Compound & Symmetry & System & Method & Remark & Formation energy [eV] \\
\hline
Zn7Al & C2/m & neutral Zn vacancy (next to 4 Al and 8 Zn), 32-atom cell, Al-rich & BLYP & doubtful & 0.11 \\
CuSnBiSe3 & P21/m & neutral Sn vacancy, 24-atom cell, from the pure elements & DFT-LDA & doubtful: it includes the strain energy of another functional's geometry & 0.98 \\
cubic potassium trifluorocuprate(II) & - & neutral vacancy on the F sublattice, 40-site supercell, all Δμ = 0 relative to the elemental phases & r²SCAN & - & 3.21 \\
C$_2$Mo$_3$N$_2$Ti & No. 156 & neutral antisite Ti on the Mo sublattice (site 1 of 3), 32-site supercell, all Δμ = 0 relative to the elemental phases & HSE & doubtful: it includes the strain energy of another functional's geometry & -1.11 \\